DFT results

* an NbOI2-type monolayer of NbOF2, uniform polarization reversal at fixed lattice, s is the path length over all atoms: r2SCAN+rVV10 (remark: not checked against measurements) polar displacement of the metals along the metal-oxygen chain axis at s = 0.77 Å -0.08 Å, polar displacement of the metals along the metal-oxygen chain axis at s = 0.86 Å -0.08 Å, polar displacement of the metals along the metal-oxygen chain axis at s = 0.94 Å -0.08 Å